{"formula": "gaseous SnH2(OMe)2⁻", "case": "doublet, anion of: dihydridodimethoxotin", "xc": "ωB97X-D3(BJ)", "integrated Hirshfeld spin density on each methoxo ligand": 0.16}
{"formula": "gaseous MoO2(OMe)2⁻", "case": "doublet, anion of: dimethoxodioxomolybdenum", "xc": "ωB97X-D3(BJ)", "integrated Hirshfeld spin density on each methoxo ligand": 0.07}